Nb2RhAl3 (space group P63/mmc), neutral Rh-on-Al antisite, 36-atom cell; DFT-PBEsol; mean density of states in a window of roughly ±0.4 eV centred on EF 0.645 states/eV per atom
hafnium silicide HfSi2 (space group #15), In_Si defect (next to 4 Hf and 4 Si), 1 out of 20; r2SCAN+rVV10; mean density of states in a window of roughly ±0.4 eV centred on EF 0.207 states/eV per atom
zirconium ruthenium platinum germanide Zr2RuPtGe2 (space group #26); SCAN; mean density of states in a window of roughly ±0.4 eV centred on EF 0.546 states/eV per atom
α-Sn (space group #227), Al_Sn defect, doped with 3.12% aluminum; DFT-HSE06 (remark: doubtful); mean density of states in a window of roughly ±0.4 eV centred on EF 0.125 states/eV per atom
WC-type MoC, Sb_Mo defect, 1 out of 18; DFT-r2SCAN; mean density of states in a window of roughly ±0.4 eV centred on EF 0.263 states/eV per atom
intermetallic Y2Ni3ZnGa4 (space group #115), neutral V_Ni defect (5-fold site), supercell of 30 atoms; DFT (LDA); mean density of states in a window of roughly ±0.4 eV centred on EF 0.624 states/eV per atom
zirconium titanium vanadium nitride Zr2Ti2VN5 (space group #166), Hf_Zr defect, 1 out of 8; r2SCAN+SOC (remark: doubtful: the cells may differ in a second way, such as a distortion that only some of them made, so their differences needn't come from the stated change); mean density of states in a window of roughly ±0.4 eV centred on EF 0.441 states/eV per atom
chromium cobalt arsenide CrCo5As (space group #123), Ni_Co defect (12-fold site), 1 out of 20; DFT-r2SCAN (remark: doubtful); mean density of states in a window of roughly ±0.4 eV centred on EF 0.896 states/eV per atom; electron spin polarization in an energy window around EF -74.17 %; total magnetic moment per cell 6.822 μ_B; maximum local spin moment 2.348 μ_B
nickel gallium silicide Ni2GaSi (space group #123), Zn_Ni defect, 1 out of 16; DFT-r2SCAN; mean density of states in a window of roughly ±0.4 eV centred on EF 0.238 states/eV per atom
HoFe3B2 (space group P6/mmm); DFT-PBEsol; mean density of states in a window of roughly ±0.4 eV centred on EF 1.468 states/eV per atom; electron spin polarization in an energy window around EF -65.24 %; maximum local spin moment 3.665 μ_B
hafnium titanium vanadium germanide HfTiV2Ge2 (space group #107), Ta_V defect, 1 out of 10; r2SCAN+SOC; mean density of states in a window of roughly ±0.4 eV centred on EF 0.547 states/eV per atom
intermetallic Mg2Ni3In (space group #194); DFT (LDA); mean density of states in a window of roughly ±0.4 eV centred on EF 0.684 states/eV per atom